Simulation summary

In experiments on Pt (Fm-3m), the mean surface energy is 2.28 J/m² (solid at melting point). When a Pt(465) slab (Fm-3m, no. 225) (vicinal to (111), no surface reconstruction) is calculated with LDA on rescaled PBEsol geometries (remark: not checked against measurements), the E_surf is 2.1 J/m².

When a (-201)-oriented freestanding β-Ga2O3 (C2/m) film 4 cation layers thick (indices based on a 12.2 × 3.0 × 5.8 Å unit cell, bare surfaces) is calculated with r2SCAN+rVV10 (remark: not checked against measurements), the E_surf (mean of both faces) is 1.3 J/m².

When a free-standing (110) film of 10 cation layers cut from zinc blende (F-43m) ZnO (indices based on a 4.5 × 4.5 × 4.5 Å unit cell, 2×2 supercell, coverage of 3 H2O per 58 Å² on each side) is calculated with r2SCAN on r2SCAN+rVV10 geometries (remark: the same calculation in r2SCAN+rVV10 missed its lab check), the E_surf (mean of both faces, relative to the crystal and free H2O at 0 K) is 0.1 J/m² and the E_ads per H2O on the clean slab (negative if exothermic) is -1.306 eV.

We ran r2SCAN+rVV10 on a slab model of the orthorhombic Pca21 Hf0.5Zr0.5O2 (010) surface (free-standing, 4 cation layers) (P ∥ c, alternating Hf/Zr planes, 2 H2O(ads)/27 Å² on each face) (remark: this method missed its lab check) and found that its E_surf (mean of both faces, relative to the crystal and free H2O at 0 K) is -0.1 J/m².

We ran r2SCAN+rVV10 on a free-standing (111) film of 5 cation layers cut from non-polar orthorhombic (Pbcn) HfO2 (indexed on a 4.9 × 5.7 × 5.2 Å cell, at -3% biaxial strain, bare) (remark: not checked against measurements; it may have no barrier to the lower form; only metastable) and found that its E_surf (mean of both faces, relative to the equally strained crystal) is 1.6 J/m², its energy above the unstrained bulk P21/c phase is 639.9 meV per cation, its ΔE above the lowest-energy configuration found for the same film is 68 meV per cation and its size of the vacuum-level shift from one face to the other is 0.74 eV.

When a free-standing La2O3 (0001) thin film of 6 cation layers (hexagonal, P-3m1) (indices based on a 3.9 × 3.9 × 6.1 Å unit cell, 2×2 in-plane supercell, no adsorbates) is calculated with r2SCAN on r2SCAN+rVV10 geometries (remark: not checked against measurements), the E_surf (mean of both faces) is 0.8 J/m², the film energy relative to the bulk hexagonal (P-3m1) phase is 219.8 meV per cation and the size of the vacuum-level shift from one face to the other is 0.00 eV.

We ran r2SCAN+rVV10 on a slab model of the orthorhombic Pca21 ZrO2 (110) surface (free-standing, 8 cation layers) (polar axis along c, 3 O per surface replaced by 2 F each, per 37 Å² cell) (remark: not checked against measurements; it may have no barrier to the lower form; only metastable) and found that its E_surf (mean of both faces, relative to the crystal and free HF and H2O at 0 K) is -1.0 J/m², its relative energy (references: monoclinic P21/c bulk, free HF and free H2O, 0 K) is -249.5 meV per cation, its ΔE above the lowest-energy configuration found for the same film is 19 meV per cation and its size of the vacuum-level shift from one face to the other is 0.00 eV.

When the (3 -1 1) surface of Ni (Fm-3m, no. 225) (vicinal to (100), no surface reconstruction) is calculated with RPBE on rescaled PBEsol geometries (remark: not checked against measurements), the E_surf is 2.0 J/m².

When an unsupported 6-cation-layer slab model of the rutile (P42/mnm) GeO2 (110) surface (adsorbate-free (2 × 1) surface unit cell) is calculated with r2SCAN+rVV10 (remark: not checked against measurements), the E_surf (mean of both faces) is 1.5 J/m², the E − E_bulk(rutile, P42/mnm) is 270.5 meV per cation and the size of the vacuum-level shift from one face to the other is 0.00 eV.